Computed values

formula & space group & method & result \\
\hline
La$_{11}$Mn$_3$C$_{18}$ & R-3, rhombohedral & r2SCAN & first-neighbor distance r(C–C) 1.34 Å; first-neighbor distance r(Mn–C) 1.78 Å; first-neighbor distance r(La–C) 2.61 Å \\
YScCu4 & Immm & r2SCAN & Y-4d N(E$_F$) per eV per Y atom 0.83; Sc-3d N(E$_F$) per eV per Sc atom 1.00; Cu-3d N(E$_F$) per eV per Cu atom 0.074 \\